First-principles data

We ran r2SCAN on SnPtO4 in P2/m and found that its density ρ is 8.20 g/cm^3, its formation energy ΔEcp relative to the most competing phases is 76 meV atom⁻¹ and its cohesive energy is 4.55 eV/atom.
When K3Nb3O6(BO3)2 in P31m is calculated with at 0 K, r2SCAN, the maximum rij^S is 35.89 pm/V, the clamped (n³r)_max is 288.9 pm/V and the highest ratio of constant-strain n³r to relative permittivity along the field is 14.50 pm/V.
We ran r2SCAN+rVV10 on Bi3In4Sb in Fm-3m and found that its bulk modulus is 24 GPa.
We ran PBEsol on PtNi2Co in P4/mmm and found that its ρph(300 K) along the most conductive axis is 2.93 μΩ-cm, its average transport spin polarization P (phonon scattering only) is 83 %, its unsigned mean current spin polarisation with phonon scattering alone is 83 % and its max. current spin polarization P_max over all directions (e–ph scattering only) is 83 %.
We ran r2SCAN on RhHoGe2 in Immm and found that its volume is 19 Å³/atom.
When Al4NaK3Ge12Si7 in P-43n (temperature: 300) is calculated with Boltzmann equation in PET-MAD, on a structure that the potential relaxed and DFT didn't, the MLIP-BTE fraction of phonon thermal conductivity arising from intermode tunneling at 300 K is 8.33 %, the 4ph share of the total scattering rate of heat-carrying phonons at 300 K (phonon BTE with an ML potential) is 13.2 %, the Λ at κ_cum/κL = 0.5 (MLP-based phonon BTE, 300 K) is 74.9 nm, the a-axis lattice thermal conductivity at 300 K (BTE, machine-learned potential) is 3.51 W m-1 K-1, the lattice contribution to the thermal conductivity along b at 300 K (Boltzmann transport, ML interatomic potential) is 3.51 W m-1 K-1 and the phonon thermal conductivity along the c axis at 300 K from the BTE with an ML potential is 3.51 W m-1 K-1.
We ran Boltzmann equation in the hybrid HSE06 on Dy2O2S in P-3m1 (temperature: 300) and found that its HSE06-BTE ⟨κl⟩ at 300 K is 14.47 W m-1 K-1, its lowest directional lattice thermal conductivity at 300 K from the Boltzmann transport equation with HSE06 is 10.78 W m-1 K-1, its highest-to-lowest directional ratio of lattice thermal conductivity κl at 300 K obtained by solving the BTE with HSE06 is 1.51, its phonon ⟨Γ/ω⟩ at 300 K (HSE06, BTE) is 1.10 % and its coherence fraction κC/κL at 300 K (HSE06, BTE) is 1.00 %.
When Ag2CaGeTe4 in I-42m is calculated with HSE06, the calculated minimum direct band gap is 1.46 eV, the density ρ is 5.11 g/cm^3 and the formation energy ΔEcp relative to the most competing phases is 54 meV atom⁻¹.
We ran r2SCAN on the Au5Sc6(121) surface in Immm and found that its vacuum work function is 3.4 eV.
We ran r2SCAN+rVV10 on the Be11SrAs2P6(001) surface in I-4m2 (remark: may be polar) and found that its surface energy γ is 1.9 J m-2.
We ran r2SCAN on Pd8O4BrCl7 in P1 and found that its total magnetic moment per atom is 0.0 μ_B/atom.
When PbP in Pmma is calculated with r2SCAN, from the Fermi surface, the average plasma frequency is 5.44 eV.